Formula	System	Method	Remark	Bader charge on the reacting O atom in the transition state [e]	Bader charge on the reacting H atom in the transition state [e]	Bader charge on the reacting Ru atom in the transition state [e]	Bader charge on the reacting C atom in the transition state [e]
amorphous SiO$_{2}$ film surface with an areal OH density of 4.1/nm²	reaction O-H* + Ru(EtCp)(dmpd) → O-Ru(EtCp)* + Hdmpd (Ru(EtCp)(dmpd) = (2,4-dimethylpentadienyl)(ethylcyclopentadienyl)ruthenium) at a full inhibitor layer of (dimethylamino)trimethylsilane (bound by SiMe3(NMe2) + H* → SiC3H9* + C2H7N; 2.8 per nm²), less one molecule per cell,, A = 1.45 nm² per cell	r2SCAN+rVV10	one patch of a glass that a learned potential made; the slab has a lower form	-1.43	0.49	0.81	-0.17